First-principles data

LDA gives GaAl2B3N6 [P-6m2] a harmonic mean of the directional hole effective masses of 0.540 m0.

LDA gives RbPbI2Br [P4/mmm] (under 3 GPa) a harmonic mean of the directional hole effective masses of 0.084 m0.

PBEsol gives LiLuO2 [R-3m] a harmonic mean of the directional hole effective masses of 2.303 m0.

PBE gives InScZnO4 [R3m] (+1.6% (11-20) biaxial strain, out-of-plane dimension fixed) a harmonic mean of the directional hole effective masses of 1.912 m0.

PBEsol predicts that Sc4InBP6 [P3m1] has a harmonic mean of the directional hole effective masses of 0.468 m0.

PBEsol gives Sr3HfSn2O9 [P4/mmm] a harmonic mean of the directional hole effective masses of 1.405 m0.

r2SCAN+rVV10 predicts that LaVAs2Cl2 [Pm] (remark: doubtful) has a harmonic mean of the directional hole effective masses of 1.245 m0.

r2SCAN+rVV10 gives HfSn3O8 [I-42m] (under 2.5 GPa) a harmonic mean of the directional hole effective masses of 1.559 m0.

rev-vdW-DF2 gives GaB7N8 [Imm2] (at 1 GPa) a harmonic mean of the directional hole effective masses of 0.809 m0.

PBE+D3 predicts that ordered AlP0.5As0.25Sb0.25 [Pmm2] (under 6 GPa) has a harmonic mean of the directional hole effective masses of 0.348 m0.

PBEsol predicts that ordered In0.5Al0.5P0.25Sb0.75 [Pmm2] (remark: doubtful) has a harmonic mean of the directional hole effective masses of 0.096 m0.

PBEsol gives Mg4Ga2O7 [P63/mmc] (at 4 GPa) a harmonic mean of the directional hole effective masses of 2.618 m0.

PBE gives orthorhombic Ba2SiO4 [Pnma] (under 1.5 GPa) (remark: doubtful) a harmonic mean of the directional hole effective masses of 2.886 m0.

PBE gives ordered Al0.25Sc0.5Ga0.25N [C2/m] a harmonic mean of the directional hole effective masses of 0.601 m0.

PBEsol gives ordered InP0.75As0.25 [Cm] (under biaxial strain of +0.5% in the (001) plane) a harmonic mean of the directional hole effective masses of 0.085 m0, an energy difference ΔE with respect to the unstrained lattice of 0.417 meV/atom and an average of the two in-plane principal stresses (tension taken as positive) of 0.520 GPa.

PBE gives tetragonal perovskite SrZrO3 (-1% strain applied along the [110] axis) (remark: doubtful) a harmonic mean of the directional hole effective masses of 2.414 m0.